* gaseous Pd(CO)4, name: tetracarbonylpalladium: ωB97M-V//ωB97X-D3(BJ) ΔE for cation relaxation from the neutral equilibrium structure -0.97 eV
* unsupported 12-cation-layer slab model of the (10-10) surface of α-Al2O3 (corundum, R-3c), indexed on a 4.8 × 4.8 × 13.0 Å cell, with 9 H2O taken up on each face per 62 Å² cell: LDA on r2SCAN+rVV10 geometries (remark: not checked against measurements) total energy minus the energies of α-phase bulk (corundum, R-3c) and isolated H2O at 0 K -256.4 meV per cation
* α-quartz silicon(IV) oxide (space group P3221, No. 154), interstitial Si, charge +1, spin 1/2, about C1 symmetry, nucleus: O with 2 Si at 1.61 to 1.63 Å, 1.61 Å from the atom with the most spin: HSE06 hybrid DFT (remark: the state is in doubt) ¹⁷O isotropic hyperfine coupling constant -5.39 MHz, ¹⁷O anisotropic HFCC A_aniso (A∥ = A_iso + 2A_aniso) -11.9 MHz, nuclear quadrupole coupling constant of ¹⁷O -4.30 MHz, η 0.39, Voronoi atomic spin population ρ 0.069 electrons, atomic s spin population ρs (PAW sphere) 0.001 electrons
* gas-phase dissociative electron attachment e⁻ + GaEt2Cl → GaEtCl + C2H5⁻: ωB97M-V//ωB97X-D3(BJ) (remark: not checked against measurements) thermochemical onset at 0 K 3.18 eV
* ZrN (zirconium(III) nitride) (space group Fm-3m, No. 225), randomly distributed O_N substitutional defects, 12.0 per 100 lattice sites, or 24% of the N sites: DFT (PBEsol) typical O–O nearest-neighbor distance 3.15 Å, typical interatomic distance from oxygen to the closest nitrogen atom 3.18 Å, typical interatomic distance from oxygen to the closest zirconium atom 2.28 Å, typical N–N nearest-neighbor distance 3.20 Å, typical interatomic distance from nitrogen to the closest zirconium atom 2.22 Å, typical Zr–Zr nearest-neighbor distance 3.13 Å
* a free-standing (101) film of 8 cation layers cut from polar orthorhombic (Pca21) ZrO2, polar axis c, with 4 H2O taken up on each face per 37 Å² cell: PBEsol on r2SCAN+rVV10 geometries (remark: the same calculation in r2SCAN+rVV10 missed its lab check; includes the effect of the field from its faces' net charge; it may have no barrier to the lower form; only metastable) energy of adsorption on the initially bare film, per H2O (negative when energetically favoured) -1.274 eV
* amorphous In-Ga-O with In:Ga = 1:2, Ga atom (bonded to 5 O; 3.96 Å from the defect) at an O vacancy holding two H (charge +2; as one H on metal and a hydroxyl; the missing O was bonded to 4 Ga; nearest metals Ga at 1.8 Å, Ga at 2.0 Å, Ga at 2.2 Å, Ga at 2.2 Å and Ga at 3.3 Å): LAK on r2SCAN geometries (remark: such values missed their lab check; a learned potential made the glass; the sign means little, as η is near 1) ⁷¹Ga C_Q 23.3 MHz
* the gas-phase ion-pair formation e⁻ + BH2(NH2) → BH(NH2)⁺ + H⁻ + e⁻: CCSD(T)//ωB97X-D3(BJ) (remark: not checked against measurements) thermochemical onset at 0 K 10.71 eV
* Ge (germanium) (space group Fd-3m, No. 227), under a constant hydrostatic tension of 2 GPa, in tension along [100], other stresses relaxed, stress and strain counted from the hydrostatic state: r2SCAN meta-GGA bond length d of the most stretched Ge–Ge pair at a tensile strain of 12.5% 2.563 Å, bond length d of the most stretched Ge–Ge pair at a tensile strain of 15% 2.583 Å, bond length d of the most stretched Ge–Ge pair at a tensile strain of 17.5% 2.602 Å, bond length d of the most stretched Ge–Ge pair at a tensile strain of 20% 2.622 Å, bond length d of the most stretched Ge–Ge pair at a tensile strain of 22.5% 2.642 Å, bond length d of the most stretched Ge–Ge pair at a tensile strain of 25% 2.664 Å
* aqueous species Al(C6H6O7)(H2O)3⁺, octahedral, singlet, ligand bound by 1 alcohol OH and 2 carboxyl O, protonated at carboxyl O and coordinated alcohol O; ligand, in any protonation state: citrate: B3LYP-D4/C-PCM with no outer waters highest vibrational wavenumber in the harmonic approximation 3806 cm-1
* gas-phase dissociation SiMe2Cl2 → SiMeCl2 + CH3: r2SCAN-D4//ωB97X-D3(BJ) (remark: not checked against measurements) bond dissociation energy at 0 K 3.65 eV
* a-Si3N4 with 4.3 NH2/nm² and 4.3 NH/nm², etch step (*N)2(*NH)Si(NH2) + H2O(g) → (*N)(*NH)Si(NH2)(OH) + *NH (H2O breaking the Si-N back bond (to *N)), at the Si that starts bonded to N at 1.71, N at 1.71, N at 1.81 and N at 1.85 Å, whose 1.85 Å bond breaks, 1.16 nm² cell: rev-vdW-DF2//r2SCAN+rVV10 (remark: not checked against measurements; its edge-sharing tetrahedra may be unusually reactive; one patch of a glass that a learned potential made; one site of one small amorphous model; the surface is metastable, as it has a lower form) reaction energy from separated reactants to product -1.71 eV
* electron-induced heterolysis IrH(PF3)3 → IrH(PF3)2⁺ + PF3⁻ in the gas phase: r2SCAN-D4//ωB97X-D3(BJ) (remark: not checked against measurements) thermochemical onset at 0 K 10.47 eV
* clean TiN(100) versus NH2/NH-terminated amorphous Si3N4 (4.3 and 4.3 nm⁻², respectively), initial uptake of bis(ethylcyclopentadienyl)ruthenium after the inhibitor butanethiol (100 Pa; a layer with a one-molecule gap in each cell wherever it stays), precursor at 10 Pa: transition-state theory on rev-vdW-DF2//r2SCAN+rVV10 (no better than guessing on published processes) (remark: this method missed its lab check on sticking probabilities; first steps on ideal surfaces, not a film's selectivity; one patch of a glass that a learned potential made; the slab has a lower form; this approach missed its lab check on selectivity; uptake on Si3N4 is rough; uptake on TiN(100) is rough) decades of uptake selectivity, TiN(100) over Si3N4, at 150 °C -9.7, decades of uptake selectivity, TiN(100) over Si3N4, at 250 °C -7.8, decades of uptake selectivity, TiN(100) over Si3N4, at 350 °C -6.4
* an isolated pair of neutral Mo and Re atoms, lowest electronic state found, relative to the separate atoms: scalar-relativistic PBE0 (remark: not checked against measurements) interaction energy ΔE_int at 0.35 Å 10522.5 eV, interaction energy ΔE_int at 0.4 Å 7211.5 eV, interaction energy ΔE_int at 0.45 Å 5036.2 eV, interaction energy ΔE_int at 0.5 Å 3546.3 eV, interaction energy ΔE_int at 0.6 Å 1885.3 eV, interaction energy ΔE_int at 0.7 Å 1077.6 eV
* reaction Co(NO)* → Co* + NO* on Co/Si-terminated CoSi(100) precovered with 15.4 Si per nm², 1.17 nm² cell: rev-vdW-DF2 (remark: this method puts whole depositions too far uphill; the surface itself rearranges; the layer rearranges into a higher form than its reference, and a lower one may exist) surface reaction energy ΔE, each adsorbate in its own cell -0.90 eV
* SiC (carborundum) (space group F-43m, No. 216), C vacancy at the Si core of the Lomer edge dislocation, Burgers vector 1/2⟨110⟩, line along ⟨110⟩, glide plane (001), core structure: 5/7 ring, one defect per 12.3 Å of line: r2SCAN meta-GGA (remark: the crystal between the cell's cores is strongly sheared) distance of the lowest-energy site from the dislocation core centre, charge state +2 1.2 Å, excess Voronoi cell volume in the defect-free core at its preferred segregation site (charge state +2) 32.7 %
* initially bare amorphous InGaZnO4 surface after substitution of 2 Cl for each of 6.0 O atoms per nm², reaction O(surface) + 2 HCl(g) → 2 Cl(surface) + H2O(g), 1.16 nm² cell: rev-vdW-DF2//r2SCAN+rVV10 (remark: not checked against measurements; a rebuilt layer, which a real surface needn't reach; one patch of a glass that a learned potential made) average ΔE of reaction over the coverage range from zero to the present coverage -1.87 eV, average reaction energy from 3.4 per nm² to this coverage -1.33 eV
* non-polar orthorhombic (Pbcn) HfO2 with Sc on 6.25% of the cation sites, compensating vacancies on 1.56% of the O sites and uncompensated vacancies on 1.56% of the O sites, stress-free, one quasi-random Hf30Sc2O62 cell: r2SCAN+rVV10 cell volume per cation 36.23 Å^3
* zinc-blende InP (space group F-43m), interstitial H: r2SCAN+rVV10 with HSE06 band edges highest stable charge state 1 e, lowest stable charge state -1 e
* non-crystalline In–Ga–Zn oxide with [In]:[Ga]:[Zn] = 1:1:4, Zn atom (bonded to 5 O; 3.52 Å from the defect) at an O vacancy holding one H (charge -1; as H on metal; the missing O was bonded to 4 Zn; nearest metals Zn at 1.5 Å, Zn at 1.7 Å, In at 2.1 Å, Zn at 2.7 Å and Zn at 3.3 Å): r2SCAN meta-GGA (remark: such values missed their lab check; a learned potential made the glass; it may ionize in a larger cell; metals trap two of the electrons, and in HSE06 such forms are almost never as stable as charge +1) nuclear quadrupole coupling constant C_Q of ⁶⁷Zn -8.9 MHz, quadrupole asymmetry parameter η 0.63
* monoclinic HfO2 (P21/c) alloyed with Al and Ta at 6.25% and 6.25% of the metal sites, respectively, clamped to the polar phase's (001) plane at +2% biaxial strain, in its own lowest orientation, one quasi-random Hf28Al2Ta2O64 cell: r2SCAN+rVV10 (remark: not checked against measurements) pseudocubic lattice parameter, shortest axis 5.076 Å, middle pseudocubic lattice parameter 5.079 Å, largest of the three pseudocubic cell lengths 5.338 Å
* splitting of the silicon model compound SiH2(OH)-Si(SiH3)3 at the Si-Si bond by the F⁻ anion in water, 3 further explicit waters, etchant at 1 mol/L, associative path: ωB97M-V/C-PCM//B3LYP-D4 (remark: this method missed its lab check) ΔG(separated reactants → product complex) at 25 °C -54.5 kJ/mol
* elementary step *WCl6 + *AlH2 → *WCl5 + *AlH2Cl on the W(110) surface: optB88-vdW//rev-vdW-DF2 (remark: this method puts whole depositions too far uphill) surface reaction energy ΔE, each adsorbate in its own cell -3.80 eV